compound	system	theory	remark	result
solution-phase reaction H2O2 + Ge(OH)3(OGeF3) → GeF3(OOH) + Ge(OH)4 (solvent: water)	pure water as a continuum only, non-dissociated solutes at 1 mol/L	PBE0-D3(BJ)/SMD//B3LYP-D4	checked against only a few measurements	free-energy change ΔG from reactants to products at 25 °C 24.5 kJ/mol
the aqueous reaction SiHF2(SiH3) + H2O → SiHF2(OH) + SiH4	undissociated molecules at 1 mol/L in pure water, no explicit solvent	ωB97M-V/SMD//B3LYP-D4	checked against only a few measurements	free-energy change ΔG from reactants to products at 25 °C -135.7 kJ/mol; ΔE_elec of reaction -121.0 kJ/mol
solution-phase reaction HF + Si(OH)(NH2)2(NHSiH3) → SiH3(NH2) + SiF(OH)(NH2)2 (solvent: water)	pure water as a continuum only, non-dissociated solutes at 1 mol/L	r²SCAN-D4/SMD//B3LYP-D4	checked against only a few measurements; the continuum hydrates HF too weakly	free-energy change ΔG from reactants to products at 25 °C -87.0 kJ/mol
solution-phase reaction HF + SiHF2(SiH3) → SiHF3 + SiH4 (solvent: water)	pure water as a continuum only, non-dissociated solutes at 1 mol/L	PBE0-D3(BJ)/SMD//B3LYP-D4	checked against only a few measurements; the continuum hydrates HF too weakly	free-energy change ΔG from reactants to products at 25 °C -136.1 kJ/mol
HF + Ti(OH)3(OHf(OH)3) → HfF(OH)3 + Ti(OH)4 (in water)	pure water as a continuum only, non-dissociated solutes at 1 mol/L	DLPNO-CCSD(T)/CBS//B3LYP-D4 plus ωB97M-V/SMD solvation	checked against only a few measurements; the continuum hydrates HF too weakly	free-energy change ΔG from reactants to products at 25 °C -28.3 kJ/mol
the aqueous reaction HF + H14F2Si10 (SMILES F[Si]1(F)[SiH]2[SiH2][SiH]3[SiH2][SiH]([SiH2]2)[SiH2][SiH]1[SiH2]3) → H15F3Si10 (SMILES F[Si](F)(F)[SiH]1[SiH2][SiH]2[SiH2][SiH2][SiH2][SiH]([SiH2]2)[SiH2]1)	undissociated molecules at 1 mol/L in pure water, no explicit solvent	ωB97M-V/C-PCM//B3LYP-D4	checked against only a few measurements	free-energy change ΔG from reactants to products at 25 °C -110.5 kJ/mol
solution-phase reaction HF + GeH2F(GeH3) → GeH2F2 + GeH4 (solvent: water)	pure water as a continuum only, non-dissociated solutes at 1 mol/L	r²SCAN-D4/SMD//B3LYP-D4	checked against only a few measurements; the continuum hydrates HF too weakly	free-energy change ΔG from reactants to products at 25 °C -40.9 kJ/mol
aqueous reaction HOOCCOOH + In(OH)2(OGa(OH)2(H2O))(H2O) → In(OH)2(OC(O)(C(O)(OH)))(H2O) + Ga(OH)3(H2O)	pure water as a continuum only, non-dissociated solutes at 1 mol/L	ωB97M-V/SMD//B3LYP-D4	checked against only a few measurements	free-energy change ΔG from reactants to products at 25 °C -7.5 kJ/mol; ΔE_elec of reaction 9.7 kJ/mol
NH3 + W(O)2(OH)(OW(O)2(OH)) → W(O)2(OH)(NH2) + W(O)2(OH)2 (in water)	pure water as a continuum only, non-dissociated solutes at 1 mol/L	ωB97M-V/SMD//B3LYP-D4	checked against only a few measurements	free-energy change ΔG from reactants to products at 25 °C 18.7 kJ/mol; ΔE_elec of reaction 19.0 kJ/mol
aqueous transformation of the reactants NH2OH and Ga(OH)2(OGa(OH)2(H2O))(H2O) into the products Ga(OH)2(ONH2)(H2O) and Ga(OH)3(H2O)	pure water as a continuum only, non-dissociated solutes at 1 mol/L	r²SCAN-D4/SMD//B3LYP-D4	checked against only a few measurements	free-energy change ΔG from reactants to products at 25 °C 16.3 kJ/mol
the aqueous reaction H2O2 + H16GeSi9 (SMILES [SiH2]1[SiH]2[SiH2][SiH]3[SiH2][SiH]1[SiH2][SiH]([SiH2]2)[GeH2]3) → H2O + H16GeOSi9 (SMILES [O]1[GeH2][SiH]2[SiH2][SiH]3[SiH2][SiH]1[SiH2][SiH]([SiH2]3)[SiH2]2)	undissociated molecules at 1 mol/L in pure water, no explicit solvent	PBE0-D3(BJ)/SMD//B3LYP-D4	checked against only a few measurements	free-energy change ΔG from reactants to products at 25 °C -371.4 kJ/mol
solution-phase reaction HCl + Ge(OH)4 → H2O + GeCl(OH)3 (solvent: water)	pure water as a continuum only, non-dissociated solutes at 1 mol/L	PBE0-D3(BJ)/SMD//B3LYP-D4	checked against only a few measurements	free-energy change ΔG from reactants to products at 25 °C -31.4 kJ/mol